crystal & system & method & maximum harmonic vibrational wavenumber [1/cm] \\
\hline
aqueous [Ir(OH)5(H2O)]²⁻ & octahedral, singlet & B3LYP-D4/C-PCM with no outer waters & 3785 \\
[Ti(C4H3O5)(OH)(H2O)2] in water & distorted octahedral, singlet, ligand bound by 1 alcohol O and 2 carboxyl O; ligand, in any protonation state: L-malate & B3LYP-D4/C-PCM with no outer waters & 3820 \\
[Co(H2O)6]3+ (solvent: water) & oct., spin mult. 1 & B3LYP-D4/C-PCM with no outer waters & 3750 \\
aqueous [MoO2(C3H2O4)(OH)(H2O)]⁻ & distorted octahedral, singlet, ligand bound by 2 carboxyl O; ligand, in any protonation state: malonate & B3LYP-D4/C-PCM with no outer waters & 3828 \\
[FeCl2(H2O)4] in water & octahedral coordination, spin multiplicity 5 & B3LYP-D4/C-PCM with no outer waters & 3825 \\
aqueous-phase [Zn(H3SiO4)(H2O)5]+ & octahedral, singlet, ligand bound by 1 O, protonated at O ×3; ligand, in any protonation state: silicate & B3LYP-D4/C-PCM with no outer waters & 3830 \\
[Mn(NH3)6]²⁺ dissolved in water & total spin 5/2 in an octahedral environment & B3LYP-D4/C-PCM with no outer waters & 3568 \\
[Ru(NH3)5(OH)]²⁺ dissolved in water & spin-1/2 octahedral complex & B3LYP-D4/C-PCM with no outer waters & 3752 \\